First-principles data

(2×1) reconstruction of clean Si(001), band of the Ge-Si stretch of SiH2 bonded to Ge and Si (mixed with the motion of the slab's own bonds; one mode per cell) at the reacting site after the step Si2H6(g) → Si2H5* + H* (at the two atoms of one dimer (bare Si and bare Ge)), 2.4 nm² per periodic cell by rev-vdW-DF2 (remark: the product may have lower forms) -> avg. bond length (stretching bonds) 2.397 angstrom
low-cristobalite SiO2(101) (single-silanol coverage: 4.9 nm⁻²), band of the Si-O stretch of OH bonded to Si (mixed with the bend of OH bonded to Si; motion of the slab's own bonds; 3 modes per cell) at the reacting site before the step O-H* + SiMe2(NMe2)2 → O-SiMe2(NMe2)* + HNMe2, 1.6 nm² per periodic cell by PBEsol -> avg. bond length (stretching bonds) 1.641 angstrom
adsorbate-free β-Si3N4(0001) surface, band of the antisymmetric Si-N stretch of N bonded to Hf and two Si (3 modes per cell) at the reacting site after the step HfCl4 → HfCl3* + Cl*, 1.5 nm² per periodic cell by rev-vdW-DF2 (remark: the product may have lower forms) -> avg. bond length (stretching bonds) 1.732 angstrom
hydroxylated α-Al2O3(0001), with 15.3 bridging OH per nm², band of the symmetric Si-C stretch of CH3 bonded to Si (one mode per cell) at the reacting site after the step O-H* + SiMe3(NMe2) → O-SiMe3* + HNMe2, 1.4 nm² cell by r²SCAN+rVV10 (remark: the product may have lower forms) -> avg. bond length (stretching bonds) 1.883 angstrom, Cartesian harmonic force constant k coupling the two atoms along their bond 13.8 eV/Å², band composition (share of the assigned motion) 40 %
saturated AlN(10-10) with one Al–NH2 bond per topmost Al and one N–H bond per topmost N, band of the C-H stretch of CH2 bonded to C and N (the highest in wavenumber of 3 such; one mode per cell) at the reacting site after the step N-H* + Hf(NEtMe)4 → N-Hf(NEtMe)3* + HNEtMe, 0.9 nm² per periodic cell by PBEsol (remark: the product may have lower forms) -> avg. bond length (stretching bonds) 1.108 angstrom
OH-covered monoclinic HfO2(-111) (2.3 terminal OH nm⁻², 2.3 bridging OH nm⁻²), band of the C-O stretch of CO bonded to Mo (the lower in wavenumber of 2 such; 2 modes per cell) at the reacting site after the step Mo(CO)6 → Mo(CO)5* + CO, 1.3 nm² per periodic cell by rev-vdW-DF2 (remark: the product may have lower forms) -> avg. bond length (stretching bonds) 1.156 angstrom
clean Ru(0001) surface, band of the N-H stretch of NH bonded to C and Ru (one mode per cell) at the reacting site after the step aniline → NHPh* + H* (aniline dissociates at a bond to H), 1.0 nm² per periodic cell by PBEsol (remark: the product may have lower forms) -> avg. bond length (stretching bonds) 1.031 angstrom
Ge(100)-(2×1), with one OH and one H on each dimer, and every OH on the same side of the row, band of the O-H stretch of OH bonded to Ge (the higher in wavenumber of 2 such; one mode per cell) at the reacting site after the step O-H* + HfCl4 → O-HfCl3* + HCl, 1.3 nm² cell by r²SCAN+rVV10 (remark: the product may have lower forms) -> avg. bond length (stretching bonds) 0.964 angstrom, Cartesian harmonic force constant k coupling the two atoms along their bond 49.1 eV/Å²